Calculated properties

[rev-vdW-DF2] Al5P4Sb (Cm), neutral P interstitial, 30-atom cell, from the pure elements (remark: doubtful: it includes the strain energy of another functional's geometry): defect formation enthalpy ΔHf = 2.5 eV
[DFT-PBEsol] Y8CoIn3 (P63mc), point defect Y_In[0], 24-atom supercell, elemental reference states: defect formation enthalpy ΔHf = 2.7 eV